monoclinic As2Se3 (P2_1/c, no. 14), uniaxial strain ∥ [001]: -3%, transverse dimensions constant; HSE06+D3(BJ); theoretical E_g^dir: 1.910 eV; strain energy per atom: 7.786 meV per atom; uniaxial stress (tension positive): -3.621 GPa [observed: unstrained As2Se3 (phase not stated): smallest direct gap = 2.2 eV (single crystal, optical absorption and photoconduction)]
NaScAg2Cl6 (R3), +1.5% biaxial strain in the (0001) plane, other dimensions held; DFT-PBEsol; strain energy per atom: 2.464 meV per atom; ⟨σ_∥⟩ (tension positive): 1.096 GPa
tetragonal Ag1 Cu1 P1 S4 (I-4, no. 82); OFR2 (remark: doubtful: it includes the strain energy of another functional's geometry); formation enthalpy: -0.24 eV atom⁻¹
hexagonal Ag1 Al1 Hf1 Ni1 (P6_3mc, no. 186); AM05; average volume per atom: 15.8 Å³ per atom
tetragonal Au1 Cu3 (I4/mmm, no. 139); DFT-r2SCAN; ρ_ph(300 K) in the ab plane: 2.781 μΩ cm; c-axis electron-phonon resistivity at 300 K: 2.366 μΩ cm; total EPC strength λ: 0.155; conduction-electron mean free path at 300 K: 32.29 nm [observed: Au1 Cu3 (Pm-3m): resistivity = 4.27 μΩ cm (293 K, atomically ordered); Au1 Cu3 (ordered, Pm-3m): electron–phonon coupling constant = 0.13 (4.2 K, ordered (annealed) alloy, point-contact lambda derived from spectra, point-contact spectroscopy)]
orthorhombic B2 Fe1 Ti1 (Amm2, no. 38); RPA@PBEsol (remark: doubtful: it includes the strain energy of another functional's geometry); formation enthalpy: -0.60 eV atom⁻¹
orthorhombic Al2 Ga1 N4 Y1 (Pmm2, no. 25), uniaxially strained by +1.2% along [010]; r2SCAN+D3(BJ)-ATM; strain energy per atom: 0.699 meV per atom; uniaxial stress (tension positive): 1.504 GPa
tetragonal Se1 Sr2 Te1 (P4/mmm, no. 123); DFT-r2SCAN; formation enthalpy: -2.17 eV atom⁻¹